Computed values

We ran DFT (r2SCAN) on β-NiC<sub>2</sub>O<sub>4</sub> (remark: not the ground state) and found that its largest spin moment on one atom is 1.710 μB.
When I<sub>Bi</sub><sup>0</sup> in Bi2 Er1 I1 O4 (space group P4/mmm) (32 atoms per supercell) is calculated with DFT (PBEsol), the net spin moment of the cell is 12 μB and the largest spin moment on one atom is 2.845 μB.
When V<sub>Hg</sub><sup>0</sup> (site 4 of 4) in Hg2 Se1 Te3 Zn2 (space group Pm) (32-atom supercell, elemental reference states) is calculated with SOGGA (remark: doubtful: it includes the strain energy of another functional's geometry), the formation energy is 1.4 eV.
When the Ag2 Ca1 F8 Zn1(010) surface (space group C2/m) (slab thickness = 3.4 Å) is calculated with hybrid DFT (HSE06) (remark: doubtful: it includes the strain energy of another functional's geometry), the surface energy is 0.3 J/m2.
We ran hybrid DFT (HSE06) on a (110)-oriented film of Cr1 Nb1 Ru1 Ta1 (~11 Å thick, outermost Cr replaced by V) (remark: doubtful) and found that its work function is 4.7 eV.
When Pd<sub>Y</sub> in Ni1 O3 Y1 (space group Pnma) (1/8 substitution) is calculated with vdW-DF2, the net spin moment of the cell is 6.873 μB.
When an atomically thin sheet of In1 Sc1 Te3 (space group Cmc2<sub>1</sub>) (1-layer) is calculated with DFT-LDA, the electron affinity is 4.9 eV.
We ran hybrid DFT (HSE06) on B1 BaTe and found that its theoretical band gap is 2.3 eV.